r2SCAN meta-GGA gives hydrogen interstitial (H_i) in a-In-Ga-Zn-O with In:Ga:Zn = 5:1:6 (charge +1 (hydroxyl), O–Zn bond length 2.09 Å, O–In 2.32 and 2.39 Å, H to next O 2.79 Å) (remark: a learned potential made the glass; this method's wavenumbers just missed their lab check) a ν_O-H (harmonic) of 3718 cm^-1, an O–H distance of 0.968 Å and a q_Bader(H) of 0.55 e. r2SCAN meta-GGA gives hydrogen interstitial (H_i) in a-In-Ga-Zn-O with In:Ga:Zn = 2:1:3 (charge state -1, H forms a hydroxyl on an O with three In neighbours (2.20, 2.20, 2.48 Å), nearest other O 2.35 Å from H) (remark: a learned potential made the glass; this method's wavenumbers just missed their lab check) a ν_O-H (harmonic) of 3723 cm^-1, an O–H distance of 0.967 Å and a q_Bader(H) of 0.55 e. r2SCAN meta-GGA gives H_i in amorphous InGaZnO4 generated with a cooling rate of 270 K/ps (q = +1, O–H configuration, O bonds to Ga/Zn/Ga of 1.93/2.00/2.29 Å, second-shortest H–O distance 2.73 Å) (remark: a learned potential made the glass; this method's wavenumbers just missed their lab check) a ν_O-H (harmonic) of 3728 cm^-1, an O–H distance of 0.968 Å and a q_Bader(H) of 0.60 e. r2SCAN meta-GGA gives hydrogen interstitial (H_i) in a-In-Ga-Zn-O with In:Ga:Zn = 3:1:1 (q = +1, O–H configuration, O bonds to Zn/In/Zn of 1.99/2.13/2.41 Å, second-shortest H–O distance 1.65 Å) (remark: a learned potential made the glass; this method's wavenumbers just missed their lab check) a ν_O-H (harmonic) of 3040 cm^-1, an O–H distance of 1.000 Å and a q_Bader(H) of 0.62 e.